First-principles data

| Compound | Space group | Functional | Result |
|---|---|---|---|
| BaMg4Ag(102) surface | Pmma | r2SCAN | surface energy γ 0.6 J/m^2 |
| BaHg(321) surface | Pm-3m | r2SCAN | surface energy γ 0.5 J/m^2 |
| Pd6AuTe | Fm-3m | r2SCAN | ΔH_f -0.1 eV per atom |
| Ca2MnS3 | Pnma | r2SCAN+rVV10 | highest magnetic moment on any atom 4.02 Bohr magnetons; saturation magnetization 0.00 T; E(lowest non-FM order) − E(FM) -92 meV per magnetic atom |
| LaHg2 | P6/mmm | r2SCAN+D4 | bulk elastic modulus 59 GPa |
| Ca2Zn5Ge | Cmcm | r2SCAN | mean atomic volume 19 Å³ per atom |
| ordered In1.5Ga0.5O3 | R-3 | r2SCAN+rVV10 with independent particles and HSE06's gap, at long wavelengths | independent-particle birefringence Δn in the long-wavelength limit 0.019; zero-frequency IPA refractive index n(0) 1.97 |
| NaCr3O8 | C2/m | r2SCAN+U | shear modulus μ 31 GPa; Young's modulus E 75 GPa |
| Sc3Co2Ge3 | Cmcm | r2SCAN, from the optical spectrum | ħω_p (Drude) 1.89 eV |
| V4O7 | P-1 | HSE06 | MFP below which phonons contribute 50% of κ_lat at 300 K (HSE06, BTE) 56.1 nm; Γ_4ph/Γ_total of heat-carrying modes (300 K, BTE, HSE06) 2.5 % |
| NaSr2UF8 | I4/mmm | harmonic phonons (r2SCAN+U, with PBEsol+U's Born charges) | lowest optical phonon frequency at Γ from r2SCAN+U (negative if imaginary) 88 cm^-1; r²SCAN+U mean phonon frequency ⟨ω⟩ 213 cm^-1; r2SCAN+U ZPE 39.5 meV per atom; highest lattice vibrational frequency from r2SCAN with a Hubbard U correction 425 cm^-1; RMS displacement of F along one axis at 0 K (r2SCAN+U) 0.0644 Å; F mean force constant ⟨F⟩ from r2SCAN+U 76 N/m |
| CuInSeS | Cc | r2SCAN | bulk elastic modulus 67 GPa |
| Cs6ScS4 | P63mc | r2SCAN+rVV10, from the optical spectrum | ħω_p (Drude) 0.63 eV |
| DyNiGa4 | Cmcm | r2SCAN | ΔH_f -0.6 eV per atom |
| ZrTe4 | P4/mcc | optB86b-vdW | ΔH_f -0.6 eV per atom |
| MnP-type PtGe | - | r2SCAN+rVV10 | volumetric mass density 13.68 g/cc; decomposition energy (negative if stable) -37 meV per atom; cohesive energy E_c 5.54 eV per atom; density of states at the Fermi level 0.23 per eV per atom |